Formula & Space group & Method & Remark & Pugh's ductility index (B/G) & Longitudinal acoustic velocity [km s⁻¹] & Transverse speed of sound [km s⁻¹] & Average elastic wave velocity vm [km s⁻¹] & Debye temperature TD [K] & Minimum lattice thermal conductivity κ_min [W/(m·K)] \\
\hline
hexagonal LaAgSn & P63mc & r2SCAN & metallic, and in good metals electrons carry most of the heat & 1.79 & 3.91 & 2.21 & 2.46 & 245 & 0.52 \\
double perovskite Cs2NaFeCl6 & Fm-3m & r2SCAN+U+rVV10 & - & 1.68 & 3.76 & 2.16 & 2.40 & 238 & 0.50 \\
tetragonal Hf2IrIn & P4/mmm & r2SCAN & metallic, and in good metals electrons carry most of the heat & 1.97 & 4.07 & 2.24 & 2.50 & 277 & 0.66 \\
triclinic C18H24N6O6S2 & P-1 & r2SCAN+rVV10 & - & 4.49 & 3.88 & 1.61 & 1.82 & 255 & 0.87 \\
orthorhombic CaYPdZn & Amm2 & r2SCAN & metallic, and in good metals electrons carry most of the heat & 2.91 & 3.98 & 1.93 & 2.17 & 225 & 0.53 \\
monoclinic NiMn5O12 & C2/m & r2SCAN+U+rVV10 & - & 1.49 & 5.66 & 3.37 & 3.73 & 510 & 1.5 \\
rhombohedral Ca2Rh3Ir & R-3m & r2SCAN & metallic, and in good metals electrons carry most of the heat & 2.54 & 4.95 & 2.51 & 2.82 & 322 & 0.82 \\
BaLa4Se5 & C2/m & r2SCAN+rVV10 & metallic, and in good metals electrons carry most of the heat & 1.96 & 4.28 & 2.36 & 2.63 & 254 & 0.53 \\